1. VSn₂PtS₇Te (Cm, no. 8): DFT-PBEsol density of electronic states g(E) within roughly 0.4 eV on either side of the Fermi level 0.432 states/eV per atom, spin polarization near the Fermi level 41.20 %, max. atomic spin moment ms 1.169 μB, excess enthalpy over a mechanical mixture of R3m Sn₃PtS₇Te and R3m V₃PtS₇Te 52.72 meV atom⁻¹
2. AlB₃PSb₂As (Pm, no. 6): optPBE-vdW density of electronic states g(E) within roughly 0.4 eV on either side of the Fermi level 0.064 states/eV per atom
3. Hf₃AlCN (P3̄m1, no. 164), neutral Hfᵢ, 48-atom cell: r2SCAN+SOC density of electronic states g(E) within roughly 0.4 eV on either side of the Fermi level 0.329 states/eV per atom
4. Cu₁₄ZnGe (Amm2, no. 38): DFT-r2SCAN density of electronic states g(E) within roughly 0.4 eV on either side of the Fermi level 0.296 states/eV per atom
5. Nb₃MoN₄ (P6̄m2, no. 187): DFT-r2SCAN density of electronic states g(E) within roughly 0.4 eV on either side of the Fermi level 0.318 states/eV per atom
6. V₃Pt₂ (Fmmm, no. 69): SOGGA density of electronic states g(E) within roughly 0.4 eV on either side of the Fermi level 0.856 states/eV per atom
7. ZrPd₁₄Sn (P4/mmm, no. 123): HSEsol density of electronic states g(E) within roughly 0.4 eV on either side of the Fermi level 0.622 states/eV per atom
8. La2Rh4CuSn3 (P-4m2), neutral La vacancy, 30-atom cell: HSEsol density of electronic states g(E) within roughly 0.4 eV on either side of the Fermi level 0.425 states/eV per atom
9. Ag₄Sn₃Se₈ (R3̄m, no. 166), neutral Va(Sn), 30-atom cell: DFT-PBEsol density of electronic states g(E) within roughly 0.4 eV on either side of the Fermi level 0.363 states/eV per atom
10. TiTaNbCo₉ (Amm2, no. 38), neutral Va(Co) (next to 8 Co, 1 Nb, 1 Ta and 2 Ti), 24-atom cell: DFT (LDA) density of electronic states g(E) within roughly 0.4 eV on either side of the Fermi level 1.304 states/eV per atom
11. In₅S₇ (C2/m, no. 12): r2SCAN+SOC density of electronic states g(E) within roughly 0.4 eV on either side of the Fermi level 0.145 states/eV per atom
12. Cu₅AlP (P4/mmm, no. 123): OFR2 density of electronic states g(E) within roughly 0.4 eV on either side of the Fermi level 0.306 states/eV per atom
13. MnIr₄ (I4/m, no. 87): DFT-HSE06 (remark: not the ground state) density of electronic states g(E) within roughly 0.4 eV on either side of the Fermi level 0.571 states/eV per atom, spin polarization near the Fermi level 20.68 %, max. atomic spin moment ms 4.101 μB
14. TaCo₆Al (P4/mmm, no. 123): AM05 density of electronic states g(E) within roughly 0.4 eV on either side of the Fermi level 1.258 states/eV per atom, spin polarization near the Fermi level -52.84 %, max. atomic spin moment ms 1.436 μB
15. Mg₃ZrIr₄ (P4/mmm, no. 123), neutral Mg(Ir), 32-atom cell: HSE12s density of electronic states g(E) within roughly 0.4 eV on either side of the Fermi level 0.243 states/eV per atom
16. LaTa2N4 (Cmcm), neutral N vacancy (next to 2 Ta), 42-atom cell: optPBE-vdW density of electronic states g(E) within roughly 0.4 eV on either side of the Fermi level 0.233 states/eV per atom
17. Sc₁₄Hf₁₄Ir₁₉Pd₂ (P1, no. 1), far pair: HSE03 density of electronic states g(E) within roughly 0.4 eV on either side of the Fermi level 0.285 states/eV per atom
18. In₄GaAsSb₄ (R3m, no. 160), neutral Asᵢ, 30-atom cell: r2SCAN+SOC (remark: doubtful: a missing or small moment may come from starting with too little spin, or none) density of electronic states g(E) within roughly 0.4 eV on either side of the Fermi level 0.128 states/eV per atom
19. Pt₇Sn (Fm3̄m, no. 225), Zn(Sn), 1 in 4: vdW-DF2 density of electronic states g(E) within roughly 0.4 eV on either side of the Fermi level 1.195 states/eV per atom
20. SrAuZnGa2 (I-4m2): DFT-HSE06 density of electronic states g(E) within roughly 0.4 eV on either side of the Fermi level 0.368 states/eV per atom
21. Ti2CrCo (Fm-3m), neutral Cr-on-Co antisite, 32-atom cell: DFT-r2SCAN (remark: doubtful) density of electronic states g(E) within roughly 0.4 eV on either side of the Fermi level 0.923 states/eV per atom, spin polarization near the Fermi level -46.03 %, total spin magnetic moment of the cell 15.19 μB, max. atomic spin moment ms 2.226 μB
22. Hf₆In₅Sb (Cmmm, no. 65): r2SCAN+SOC density of electronic states g(E) within roughly 0.4 eV on either side of the Fermi level 0.566 states/eV per atom
23. beta-Mn-type Mo₃Al₂C: SCAN density of electronic states g(E) within roughly 0.4 eV on either side of the Fermi level 0.629 states/eV per atom
24. TaTi₃C₄ (Cmmm, no. 65): r2SCAN+D3(BJ)-ATM+SOC density of electronic states g(E) within roughly 0.4 eV on either side of the Fermi level 0.227 states/eV per atom